DFT results

We ran DFT-r2SCAN on Li2SeO4·H2O (P21) (remark: signs depend on the cell's orientation) and found that its second-harmonic generation coefficient d22 is 1.02 pm/V, its second-harmonic generation coefficient d16 is -0.30 pm/V, its second-harmonic generation coefficient d23 is -0.25 pm/V and its second-harmonic generation coefficient d14 is 0.06 pm/V.